* GeSe/TiNBr heterobilayer: r2SCAN+rVV10 with HSE06 band edges (remark: unreliable, as it has next to no gap) electron barrier from the lower sheet into the upper 1.510 eV